DFT results

cubic PtAl (P2_13), freestanding 0.73 nm thick membrane with (100) surface orientation, made, 6 atomic layers, both surfaces ending in Al/Pt, truncated 0.92 Å above the next Al/Pt layer, ordered top-side N adsorbate layer, 4.2 × 10¹⁴ atoms/cm²
functional: RPBE on rescaled r2SCAN geometries
remark: this method missed its lab check on elements' work functions
electron work function W, mean of the top and bottom sides: 4.84 eV

an adlayer of cod on Rh(100), 1.16 nm² cell, cod: 1,5-cyclooctadiene
functional: rev-vdW-DF2
eΦ at an adsorbate coverage of 0.9 per nm²: 4.41 eV
mean Bader charge per adsorbate at 0.9 per nm²: -0.15 e
eΦ at an adsorbate coverage of 1.7 per nm²: 3.92 eV
mean Bader charge per adsorbate at 1.7 per nm²: -0.24 e
eΦ at an adsorbate coverage of 3.4 per nm²: 4.17 eV
mean Bader charge per adsorbate at 3.4 per nm²: -0.17 e

H-covered Co(0001) at a coverage of 1.6 H atoms/nm², starting from the clean surface, 0.63 nm² surface cell
functional: r2SCAN+rVV10
remark: this method missed its lab check on level shifts
surface work function: 5.05 eV
work function change upon surface modification: -0.02 eV

trigonal Ni2Al3 (P-3m1), freestanding 0.8 nm thick membrane with (11-20) surface orientation, made, 4-layer slab
functional: DFT (r2SCAN)
remark: this method missed its lab check on elements' work functions
Φ: 4.75 eV

orthorhombic Cu3Al (Pmmn), freestanding 1.47 nm thick membrane with (100) surface orientation, made, 7 atomic layers, a and b labelled so that a is the shorter
functional: DFT (r2SCAN)
remark: this method missed its lab check on elements' work functions
Φ: 4.87 eV

TaC (Fm-3m), free-standing 1.74 nm thick (110) film, 11 atomic layers
functional: DFT (r2SCAN)
remark: this method missed its lab check on elements' work functions
Φ: 3.98 eV

MeCp/Ir(100) adlayer, surface cell area 1.86 nm²
functional: rev-vdW-DF2
eΦ at an adsorbate coverage of 0.5 per nm²: 5.13 eV
mean Bader charge per adsorbate at 0.5 per nm²: -0.09 e
eΦ at an adsorbate coverage of 1.1 per nm²: 4.66 eV
mean Bader charge per adsorbate at 1.1 per nm²: -0.15 e
eΦ at an adsorbate coverage of 1.6 per nm²: 4.28 eV
mean Bader charge per adsorbate at 1.6 per nm²: -0.20 e

WC (P-6m2), free-standing 0.71 nm thick (0001) film, 5 atomic layers, both faces W-terminated, with 6.8 Cl atoms/nm² adsorbed in an ordered layer on the top face
functional: RPBE on rescaled r2SCAN geometries
remark: this method missed its lab check on elements' work functions
electron work function W, mean of the top and bottom sides: 4.09 eV

1T-TiS2 monolayer, free-standing, with adjacent upper-face and lower-face S vacancies at minimum separation and one Ca atom, as-landed position, N_sheet = 46 with PBC
functional: r2SCAN+rVV10
WF, atom side: 4.51 eV

W(110)-(2×1)-O (0.5 ML, threefold hollow sites) after adsorption of 3.5 F atoms/nm², 1.13 nm² surface cell
functional: rev-vdW-DF2//r2SCAN+rVV10
remark: r2SCAN+rVV10 missed its lab check on level shifts
surface work function: 5.62 eV
work function change upon surface modification: 0.35 eV

Br-covered Al(100) at a coverage of 9.4 Br atoms/nm², starting from the clean surface, 1.27 nm² surface cell
functional: RPBE//r2SCAN+rVV10
remark: a rebuilt layer, which a real surface needn't reach; r2SCAN+rVV10 missed its lab check on level shifts
surface work function: 5.25 eV
work function change upon surface modification: 1.01 eV

orthorhombic HfSi2 (hafnium disilicide) (Cmcm), free-standing [001] nanowire (d = 1.3 nm), 30 atoms per unit cell, composition Hf10Si20
functional: PBEsol on rescaled r2SCAN geometries
remark: this method missed its lab check on elements' work functions
Φ: 3.86 eV

adlayer of OH on the Al-terminated (110) surface of D0₂₃-type ZrAl3, surface cell area 1.47 nm²
functional: rev-vdW-DF2
remark: the surface itself rearranges
eΦ at an adsorbate coverage of 16.3 per nm²: 3.11 eV
mean Bader charge per adsorbate at 16.3 per nm²: -0.88 e

Al3Hf (I4/mmm), free-standing 0.47 nm thick (112) film, D022 structure, 2 atomic layers
functional: RPBE on rescaled r2SCAN geometries
remark: this method missed its lab check on elements' work functions
Φ: 4.02 eV

hexagonal Os (osmium) (P6_3/mmc), freestanding 1.08 nm thick membrane with (0001) surface orientation, made, 5-atomic-layer slab, ordered O adsorption on the top side at a coverage of 7.7 × 10¹⁴ atoms/cm²
functional: RPBE on rescaled r2SCAN geometries
remark: this method missed its lab check on elements' work functions
electron work function W, mean of the top and bottom sides: 5.29 eV

Mo3Si (Pm-3n), free-standing 0.59 nm diameter [111] nanowire, 16 atoms per repeat, as Mo12Si4
functional: PBEsol on rescaled r2SCAN geometries
remark: this method missed its lab check on elements' work functions; counted from a Fermi level inside its gap
Φ: 3.87 eV

Ni (Fm-3m), free-standing 1 nm thick (111) film, 5 atomic layers
functional: r2SCAN on rescaled PBEsol geometries
remark: this method missed its lab check on elements' work functions
Φ: 4.85 eV

TiSi2 (Cmcm), free-standing 1.47 nm diameter [100] nanowire, 42 atoms per repeat, as Ti14Si28
functional: DFT (r2SCAN)
remark: this method missed its lab check on elements' work functions; magnetic here, unlike the bulk, perhaps spuriously
Φ: 4.30 eV

one Re atom on suspended single-layer 1H-NbS2 with two vertically aligned S vacancies, one per face, as-landed position, N_sheet = 46 with PBC
functional: rev-vdW-DF2
WF, atom side: 5.90 eV

ZrSi2 (Cmcm), free-standing 1.73 nm thick (010) film, 11 atomic layers, both faces Si-terminated and cut 2.14 Å above the next Zr layer
functional: PBEsol on rescaled r2SCAN geometries
remark: this method missed its lab check on elements' work functions
Φ: 5.31 eV

O-covered Ta(110) at a coverage of 1.1 O atoms/nm², starting from the clean surface, 0.92 nm² surface cell
functional: r2SCAN+rVV10
remark: this method missed its lab check on level shifts
surface work function: 4.80 eV
work function change upon surface modification: -0.15 eV

cubic ScAl (Pm-3m), free-standing [110] nanowire (d = 0.45 nm), 4 atoms per unit cell, composition Al2Sc2
functional: RPBE on rescaled r2SCAN geometries
remark: this method missed its lab check on elements' work functions; counted from a Fermi level inside its gap
Φ: 3.29 eV

PtAl2 (Fm-3m), free-standing 0.49 nm thick (100) film, 3 atomic layers, both faces Al-terminated
functional: RPBE on rescaled r2SCAN geometries
remark: this method missed its lab check on elements' work functions
Φ: 4.24 eV

orthorhombic PdSi (palladium monosilicide) (Pnma), free-standing [010] nanowire (d = 1.36 nm), 34 atoms per unit cell, composition Pd17Si17
functional: RPBE on rescaled r2SCAN geometries
remark: this method missed its lab check on elements' work functions
Φ: 4.64 eV

atomic N overlayer on the Al-Ru co-terminated (110) face of RuAl, surface cell area 1.01 nm²
functional: rev-vdW-DF2
remark: lies above a mixture of thinner and denser layers in rev-vdW-DF2
eΦ at an adsorbate coverage of 8.9 per nm²: 5.58 eV
mean Bader charge per adsorbate at 8.9 per nm²: -1.34 e
eΦ at an adsorbate coverage of 9.9 per nm²: 5.57 eV
mean Bader charge per adsorbate at 9.9 per nm²: -1.36 e

initially bare Nb(110), after adsorbing 9.8 Br per nm², 0.92 nm² cell
functional: RPBE//r2SCAN+rVV10
remark: r2SCAN+rVV10 missed its lab check on level shifts
surface work function: 3.79 eV
work function change upon surface modification: -0.60 eV

O-covered Pd(111) at a coverage of 11.4 O atoms/nm², starting from the clean surface, 0.79 nm² surface cell
functional: r2SCAN+rVV10
remark: a rebuilt layer, which a real surface needn't reach; its electronic state is in doubt; r2SCAN+rVV10's magnetism here may be an artefact; this method missed its lab check on level shifts
surface work function: 6.36 eV
work function change upon surface modification: 1.10 eV

cubic Al3Sc (scandium trialuminide) (Pm-3m), freestanding 3.07 nm thick membrane with (111) surface orientation, made, 13-atomic-layer slab, ordered O adsorption on the top side at a coverage of 3.5 × 10¹⁴ atoms/cm²
functional: RPBE on rescaled r2SCAN geometries
remark: this method missed its lab check on elements' work functions
electron work function W, mean of the top and bottom sides: 4.14 eV

S/ZrN(100) with 4.8 S atoms nm⁻² adsorbed on the originally clean surface, 0.84 nm² surface cell
functional: rev-vdW-DF2//r2SCAN+rVV10
remark: a rebuilt layer, which a real surface needn't reach
surface work function: 5.38 eV
work function change upon surface modification: 2.65 eV

adlayer of cod on Al/Cu-terminated θ-CuAl2(101), 1.41 nm² cell, cod: 1,5-cyclooctadiene
functional: rev-vdW-DF2
remark: the surface itself rearranges; a forced packing, past saturation
eΦ at an adsorbate coverage of 5.0 per nm²: 4.01 eV
mean Bader charge per adsorbate at 5.0 per nm²: -0.82 e

hexagonal TaN (tantalum mononitride) (P-6m2), freestanding 1.3 nm thick membrane with (0001) surface orientation, made, 9 atomic planes, Ta termination on each side, ordered O adsorption on the top surface at 6.7 atoms nm⁻²
functional: DFT (r2SCAN)
remark: this method missed its lab check on elements' work functions
electron work function W, mean of the top and bottom sides: 5.23 eV

cubic HfN (hafnium mononitride) (Fm-3m), freestanding 0.64 nm thick membrane with (110) surface orientation, made, 4-layer slab
functional: DFT (r2SCAN)
remark: this method missed its lab check on elements' work functions; magnetic here, unlike the bulk, perhaps spuriously
Φ: 3.77 eV